DFT results

Formula	Case	Method	Remark	Distance between Si and its nearest neighbor N in the +1 charge state [Å]	Distance between Si and its nearest neighbor N in the -1 charge state [Å]
cubic boron nitride	Si_i	DD-RSH-CAM	the guest may have taken a host atom's site	1.71	1.73